Simulation summary

| compound | space group | case | method | remark | result |
|---|---|---|---|---|---|
| wurtzite GaN | P63mc | Mn on Ga's site, charge -1, spin 5/2, about C3v symmetry, nucleus: N with 3 Ga at 1.90 to 1.91 Å and 1 Mn at 2.08 Å, 2.08 Å from the atom with the most spin | r2SCAN on HSE06 geometries | in a test radical the isotropic part was over 25% off the all-electron value | isotropic ¹⁴N hyperfine coupling a 2.23 MHz; axial ¹⁴N hyperfine coupling b (A∥ = a + 2b) 0.35 MHz |
| 1,3-dimethylimidazol-2-ylidene adsorbed on amorphous SiO2 with 4.1 OH per nm² | - | coverage 0.69 per nm², intact | r2SCAN+rVV10 | one small patch, and a learned potential made the glass; the surface is metastable, as it has a lower form; at best metastable, as a reacted form is lower in r2SCAN+rVV10 | deformation energy of the surface 2.34 eV; deformation energy of the adsorbate 0.12 eV; interaction energy of the deformed adsorbate and surface -3.71 eV; nonlocal dispersion term of the adsorption energy -0.35 eV |
| amorphous oxide with a metal composition of In:Ga:Zn = 1:4:1 | - | O atom (neighbours Ga at 1.84 Å (which has 5 O), Zn at 1.99 Å (4 O), In at 2.20 Å (6 O), In at 2.52 Å (6 O); 3.57 Å from the defect) at interstitial H (charge -1; as H on metal; nearest metals Ga at 1.6 Å, Ga at 2.2 Å, Ga at 3.2 Å, Ga at 3.3 Å and In at 3.4 Å) | HSE06 ΔSCF on r2SCAN geometries | not checked against measurements; a learned potential made the glass; usually not the lowest form at this charge; includes a lasting rearrangement of the glass; without the cell's charged background, about 0.2 eV higher per unit of positive charge | core-level O 1s binding-energy shift (relative to its element's mean in the defect-free film) -0.54 eV |
| two-atom system of uncharged Ni and Te in free space | - | lowest electronic state found, head-on collision, by centre-of-mass energy | scalar-relativistic Hartree-Fock | not checked against measurements | distance of closest approach (at 1000 eV) 0.627 Å; distance of closest approach (at 3000 eV) 0.4518 Å |
| amorphous Ga-Zn-O with Ga:Zn = 5:1 | - | O atom (bonded to 1 Ga and 2 Zn; 2.69 Å from the defect) at an O vacancy holding one H (charge -1; as H on metal; the missing O was bonded to 3 Ga; nearest metals Ga at 1.5 Å, Ga at 1.7 Å, Ga at 2.1 Å, Ga at 3.2 Å and Ga at 3.4 Å) | LAK on r2SCAN geometries | such values missed their lab check; a learned potential made the glass; metals trap two of the electrons, and in HSE06 such forms are almost never as stable as charge +1 | quadrupole coupling C_Q of ¹⁷O 4.45 MHz |
| the gas-phase reaction Al(C2H5)2F → Al(C2H5)F + C2H5 | - | - | optB88-vdW//PBE0-D3(BJ) | not checked against measurements | reaction enthalpy at 298 K 295.5 kJ/mol |
| gas-phase dissociative attachment (e + SiCl2(NH2) → NH2⁻ + SiCl2) | - | - | PBE0-D3(BJ)//ωB97X-D3(BJ) | not checked against measurements | thermochemical threshold energy at 0 K 2.29 eV |
| gas-phase dissociative ionization e⁻ + Si(OH)(OEt)3 → Si(OH)(OEt)2⁺ + OEt + 2 e⁻ | - | - | PBE0-D3(BJ)//ωB97X-D3(BJ) | not checked against measurements; a structure keeps a stray imaginary mode | thermochemical threshold energy at 0 K 11.13 eV |
| the reaction Mo((CH3)3CN)* → Mo* + (CH3)3CN* on Si-terminated hexagonal MoSi2(10-11) | - | - | optB88-vdW//rev-vdW-DF2 | this method puts whole depositions too far uphill | reaction energy (each species adsorbed separately) 0.39 eV |
| a-InGaZnO4 (cooling rate 270 K/ps) | - | H atom (neighbours Ga at 1.61 Å (which has 3 O), Zn at 2.02 Å (3 O); nearest O at 2.62 and 2.65 Å) at an O vacancy holding two H (charge 0; as two H on metals; the missing O was bonded to 2 Ga and 1 Zn; nearest metals Zn at 1.8 Å, Ga at 2.0 Å, Ga at 2.2 Å, In at 3.6 Å and Zn at 3.7 Å) | DFT (r2SCAN) | such values missed their lab check, which had only other elements; a learned potential made the glass; includes a lasting rearrangement of the glass | quadrupole coupling C_Q of ²H 0.073 MHz; field-gradient asymmetry η 0.07 |
| gas-phase reaction Ru(tmm)(CO)2 + SiH3NHSiH3 → RuH(N(SiH3)2)(tmm)(CO)2 | - | second reactant: a molecular model of an imide bridge; surface modeled: silicon nitride; tmm: trimethylenemethane | ωB97X-D3(BJ) | a species has a lower, rearranged form; a species is a high-lying triplet, not what would really form | H-N distance (broken bond, in the product) 2.96 Å; H-N Mayer bond order (broken bond, in the product) 0.00; Ru-H distance (new bond in the product) 1.60 Å; Ru-H Mayer bond order (new bond in the product) 0.84; Ru-N distance (new bond in the product) 2.03 Å; Ru-N Mayer bond order (new bond in the product) 0.76 |
| two-atom system of uncharged Co and W in free space | - | lowest electronic state found, head-on collision, by centre-of-mass energy | scalar-relativistic CCSD(T) | not checked against measurements | distance of closest approach (at 300 eV) 0.845 Å |